DFT results

detailed balance with unit sticking on rev-vdW-DF2 run on c-C5H6 adsorbate on the (0001) facet of Ru (remark: this method missed its lab check on binding energies) finished: common logarithm of the desorption rate coefficient k_des in s⁻¹ at 200 °C = -7.2, common logarithm of the desorption rate coefficient k_des in s⁻¹ at 300 °C = -2.9, common logarithm of the desorption rate coefficient k_des in s⁻¹ at 400 °C = 0.1
detailed balance with unit sticking on optB88-vdW//rev-vdW-DF2 run on AlHI2 on Al-terminated γ-TiAl(110) (remark: the same calculation in rev-vdW-DF2 missed its lab check on binding energies) finished: common logarithm of the desorption rate coefficient k_des in s⁻¹ at 200 °C = -5.6, common logarithm of the desorption rate coefficient k_des in s⁻¹ at 300 °C = -1.6, common logarithm of the desorption rate coefficient k_des in s⁻¹ at 400 °C = 1.2
detailed balance with unit sticking on rev-vdW-DF2 run on NO adsorbed on the Pt(111) surface (remark: this method missed its lab check on binding energies) finished: common logarithm of the desorption rate coefficient k_des in s⁻¹ at 200 °C = -4.6, common logarithm of the desorption rate coefficient k_des in s⁻¹ at 300 °C = -0.9, common logarithm of the desorption rate coefficient k_des in s⁻¹ at 400 °C = 1.7
detailed balance with unit sticking on r2SCAN+rVV10//rev-vdW-DF2 run on Al(N(CH3)2)Cl2 adsorbed on Al/Sc-terminated Al3Sc(111) (remark: the same calculation in rev-vdW-DF2 missed its lab check on binding energies) finished: common logarithm of the desorption rate coefficient k_des in s⁻¹ at 200 °C = -3.8, common logarithm of the desorption rate coefficient k_des in s⁻¹ at 300 °C = 0.0, common logarithm of the desorption rate coefficient k_des in s⁻¹ at 400 °C = 2.6
detailed balance with unit sticking on r2SCAN+rVV10//rev-vdW-DF2 run on CH3 adsorbed on the Al/Ir-terminated IrAl(110) surface (remark: the same calculation in rev-vdW-DF2 missed its lab check on binding energies) finished: common logarithm of the desorption rate coefficient k_des in s⁻¹ at 200 °C = -3.6, common logarithm of the desorption rate coefficient k_des in s⁻¹ at 300 °C = -0.3, common logarithm of the desorption rate coefficient k_des in s⁻¹ at 400 °C = 2.0
detailed balance with unit sticking on rev-vdW-DF2 run on CH3CCH adsorbate on Mo5Si3(110), Si-terminated (remark: this method missed its lab check on binding energies) finished: common logarithm of the desorption rate coefficient k_des in s⁻¹ at 200 °C = -9.5, common logarithm of the desorption rate coefficient k_des in s⁻¹ at 300 °C = -4.8, common logarithm of the desorption rate coefficient k_des in s⁻¹ at 400 °C = -1.4
detailed balance with unit sticking on RPBE//rev-vdW-DF2 run on AlHCl2 adsorbate on Al3Ti(110), Al-terminated (remark: the same calculation in rev-vdW-DF2 missed its lab check on binding energies) finished: common logarithm of the desorption rate coefficient k_des in s⁻¹ at 200 °C = 4.3, common logarithm of the desorption rate coefficient k_des in s⁻¹ at 300 °C = 6.5, common logarithm of the desorption rate coefficient k_des in s⁻¹ at 400 °C = 8.0
detailed balance with unit sticking on optB88-vdW//rev-vdW-DF2 run on Al(N(CH3)2)2(CH3O) adsorbed on Al-terminated Al3Ta(110) (remark: the same calculation in rev-vdW-DF2 missed its lab check on binding energies) finished: common logarithm of the desorption rate coefficient k_des in s⁻¹ at 200 °C = -14.4, common logarithm of the desorption rate coefficient k_des in s⁻¹ at 300 °C = -8.2, common logarithm of the desorption rate coefficient k_des in s⁻¹ at 400 °C = -3.8
detailed balance with unit sticking on RPBE//rev-vdW-DF2 run on CH3CCH surface species on C54-TiSi2(131) with Si and Ti in the outermost layer (axis lengths a < b < c) (remark: the same calculation in rev-vdW-DF2 missed its lab check on binding energies) finished: common logarithm of the desorption rate coefficient k_des in s⁻¹ at 200 °C = -2.2, common logarithm of the desorption rate coefficient k_des in s⁻¹ at 300 °C = 1.2, common logarithm of the desorption rate coefficient k_des in s⁻¹ at 400 °C = 3.7
detailed balance with unit sticking on optB88-vdW//rev-vdW-DF2 run on SiH3OC(CH3)(CHC(CH3)(O)) adsorbed on Sc/Si-terminated ScSi(010) (axes c < a < b) (remark: the same calculation in rev-vdW-DF2 missed its lab check on binding energies; the program warned about an electronic state; a lower, chelated state may have been missed) finished: common logarithm of the desorption rate coefficient k_des in s⁻¹ at 200 °C = -18.9, common logarithm of the desorption rate coefficient k_des in s⁻¹ at 300 °C = -12.1, common logarithm of the desorption rate coefficient k_des in s⁻¹ at 400 °C = -7.3
detailed balance with unit sticking on rev-vdW-DF2 run on NiI2 adsorbed on the Ni(111) surface (remark: this method missed its lab check on binding energies) finished: common logarithm of the desorption rate coefficient k_des in s⁻¹ at 200 °C = -26.2, common logarithm of the desorption rate coefficient k_des in s⁻¹ at 300 °C = -18.7, common logarithm of the desorption rate coefficient k_des in s⁻¹ at 400 °C = -13.4
detailed balance with unit sticking on RPBE//rev-vdW-DF2 run on cyclo[C(CH2CH3)CH2CH2CHCHCH] adsorbed on Mo(321) (remark: the same calculation in rev-vdW-DF2 missed its lab check on binding energies) finished: common logarithm of the desorption rate coefficient k_des in s⁻¹ at 200 °C = 6.3, common logarithm of the desorption rate coefficient k_des in s⁻¹ at 300 °C = 8.5, common logarithm of the desorption rate coefficient k_des in s⁻¹ at 400 °C = 10.0
detailed balance with unit sticking on RPBE//rev-vdW-DF2 run on O2 adsorbed on the Ir(111) surface (remark: the same calculation in rev-vdW-DF2 missed its lab check on binding energies) finished: common logarithm of the desorption rate coefficient k_des in s⁻¹ at 200 °C = 8.0, common logarithm of the desorption rate coefficient k_des in s⁻¹ at 300 °C = 9.5, common logarithm of the desorption rate coefficient k_des in s⁻¹ at 400 °C = 10.5
detailed balance with unit sticking on optB88-vdW//rev-vdW-DF2 run on CH3N(CH3)CH2C(CH3)O on a NiSi(010) surface terminated by both Ni and Si atoms (indexed with b < a < c) (remark: the same calculation in rev-vdW-DF2 missed its lab check on binding energies) finished: common logarithm of the desorption rate coefficient k_des in s⁻¹ at 200 °C = -9.9, common logarithm of the desorption rate coefficient k_des in s⁻¹ at 300 °C = -4.6, common logarithm of the desorption rate coefficient k_des in s⁻¹ at 400 °C = -0.8
detailed balance with unit sticking on rev-vdW-DF2 run on HCN adsorbed on the Rh(211) surface (remark: this method missed its lab check on binding energies) finished: common logarithm of the desorption rate coefficient k_des in s⁻¹ at 200 °C = -6.2, common logarithm of the desorption rate coefficient k_des in s⁻¹ at 300 °C = -2.2, common logarithm of the desorption rate coefficient k_des in s⁻¹ at 400 °C = 0.7
detailed balance with unit sticking on optB88-vdW//rev-vdW-DF2 run on BH3 adsorbed on the Co(0001) surface (remark: the same calculation in rev-vdW-DF2 missed its lab check on binding energies) finished: common logarithm of the desorption rate coefficient k_des in s⁻¹ at 200 °C = -6.0, common logarithm of the desorption rate coefficient k_des in s⁻¹ at 300 °C = -2.0, common logarithm of the desorption rate coefficient k_des in s⁻¹ at 400 °C = 0.7
detailed balance with unit sticking on r2SCAN+rVV10//rev-vdW-DF2 run on HN(CH3)2 adsorbate on NiSi2(111), Si-terminated (remark: the same calculation in rev-vdW-DF2 missed its lab check on binding energies) finished: common logarithm of the desorption rate coefficient k_des in s⁻¹ at 200 °C = 3.8, common logarithm of the desorption rate coefficient k_des in s⁻¹ at 300 °C = 6.1, common logarithm of the desorption rate coefficient k_des in s⁻¹ at 400 °C = 7.6
detailed balance with unit sticking on optB88-vdW//rev-vdW-DF2 run on WO2I2 adsorbed on the W(110) surface (remark: the same calculation in rev-vdW-DF2 missed its lab check on binding energies; some starts fell apart, so it may be short-lived) finished: common logarithm of the desorption rate coefficient k_des in s⁻¹ at 200 °C = -37.0, common logarithm of the desorption rate coefficient k_des in s⁻¹ at 300 °C = -27.3, common logarithm of the desorption rate coefficient k_des in s⁻¹ at 400 °C = -20.6
detailed balance with unit sticking on rev-vdW-DF2 run on Ni(iPr-dad)2 adsorbed on Al/Ni-terminated NiAl(110), iPr-dad: 1,4-diisopropyl-1,4-diazabutadiene (remark: this method missed its lab check on binding energies) finished: common logarithm of the desorption rate coefficient k_des in s⁻¹ at 200 °C = 6.7, common logarithm of the desorption rate coefficient k_des in s⁻¹ at 300 °C = 8.8, common logarithm of the desorption rate coefficient k_des in s⁻¹ at 400 °C = 10.1
detailed balance with unit sticking on r2SCAN+rVV10//rev-vdW-DF2 run on CoF2 adsorbed on Co/Si-terminated CoSi(100) (remark: the same calculation in rev-vdW-DF2 missed its lab check on binding energies; the energy of spin polarization is rev-vdW-DF2's; some starts fell apart, so it may be short-lived; the slab's lower magnetic state isn't used) finished: common logarithm of the desorption rate coefficient k_des in s⁻¹ at 200 °C = -9.9, common logarithm of the desorption rate coefficient k_des in s⁻¹ at 300 °C = -5.2, common logarithm of the desorption rate coefficient k_des in s⁻¹ at 400 °C = -1.9
detailed balance with unit sticking on RPBE//rev-vdW-DF2 run on CH3CCC(CH3)O adsorbed on Ru/Si-terminated CsCl-type RuSi(110) (remark: the same calculation in rev-vdW-DF2 missed its lab check on binding energies) finished: common logarithm of the desorption rate coefficient k_des in s⁻¹ at 200 °C = 9.3, common logarithm of the desorption rate coefficient k_des in s⁻¹ at 300 °C = 11.2, common logarithm of the desorption rate coefficient k_des in s⁻¹ at 400 °C = 12.5
detailed balance with unit sticking on optB88-vdW//rev-vdW-DF2 run on AlH2F adsorbed on the Al/Co-terminated CoAl(110) surface (remark: the same calculation in rev-vdW-DF2 missed its lab check on binding energies) finished: common logarithm of the desorption rate coefficient k_des in s⁻¹ at 200 °C = -18.0, common logarithm of the desorption rate coefficient k_des in s⁻¹ at 300 °C = -12.1, common logarithm of the desorption rate coefficient k_des in s⁻¹ at 400 °C = -8.0
detailed balance with unit sticking on rev-vdW-DF2 run on SiH3OC(CH3)(CHC(CH3)(O)) adsorbed on Si-terminated MnP-type RhSi(011) (axes b < a < c) (remark: this method missed its lab check on binding energies; a lower, chelated state may have been missed) finished: common logarithm of the desorption rate coefficient k_des in s⁻¹ at 200 °C = -0.7, common logarithm of the desorption rate coefficient k_des in s⁻¹ at 300 °C = 2.7, common logarithm of the desorption rate coefficient k_des in s⁻¹ at 400 °C = 5.1
detailed balance with unit sticking on optB88-vdW//rev-vdW-DF2 run on CO adsorbate on Mo3Si(110), Si-terminated (remark: the same calculation in rev-vdW-DF2 missed its lab check on binding energies) finished: common logarithm of the desorption rate coefficient k_des in s⁻¹ at 200 °C = -1.1, common logarithm of the desorption rate coefficient k_des in s⁻¹ at 300 °C = 1.8, common logarithm of the desorption rate coefficient k_des in s⁻¹ at 400 °C = 3.8